intermetallic Ti4Pd in I4/mmm | revTPSS (remark: doubtful: it includes the strain energy of another functional's geometry) | energy of formation -0.23 eV/atom
HfTeH2 in R3m | TPSS | energy of formation -0.57 eV/atom
zirconium molybdenum nitride (ZrMoN) in P4/nmm | optB88-vdW | energy of formation -1.33 eV/atom
tetragonal cadmium diphosphide | PET-OMAD-S+D3(BJ) (machine-learned potential) | energy of formation -0.05 eV/atom
Au4AgIn in C2/m | HSE06 | energy of formation -0.12 eV/atom
ZrN (zirconium nitride) in P-62m | r²SCAN | energy of formation -1.63 eV/atom; vs observed: ZrN (Fm-3m): formation enthalpy = -87 kcal/mol (298 K)
CdHg4SeTe4 in R3m | rSCAN (remark: doubtful: it includes the strain energy of another functional's geometry) | energy of formation -0.28 eV/atom
Bi2Sb2S2TeSe3 in Cm | HSE06+D3(BJ) | energy of formation -0.33 eV/atom